monoclinic YRh8P2 (yttrium rhodium phosphide) (C2/m, monoclinic) / r2SCAN / reflectance at 450 nm 61 % / reflectance at 550 nm 67 % / reflectance at 633 nm 67 % / reflectance at 650 nm 67 %
monoclinic Hf2Ti3C4 (hafnium titanium carbide) (C2/m, monoclinic) / r2SCAN / reflectance at 450 nm 44 % / reflectance at 550 nm 43 % / reflectance at 633 nm 46 % / reflectance at 650 nm 47 %
orthorhombic ZrAgSn intermetallic (Pnma, orthorhombic) / r2SCAN / reflectance at 450 nm 47 % / reflectance at 550 nm 46 % / reflectance at 633 nm 47 % / reflectance at 650 nm 48 %
Mg4HfAu5 (P4/mmm) / r2SCAN / reflectance at 450 nm 72 % / reflectance at 550 nm 78 % / reflectance at 633 nm 78 % / reflectance at 650 nm 79 %